Calculated properties

formula & symmetry & theory & hole mass (along c) [m_e] & hole mass (along b) [m_e] & hole mass (along a) [m_e] \\
\hline
Ag3At2Cl & Imm2 & r2SCAN+rVV10 & 0.30 & 0.84 & 2.0 \\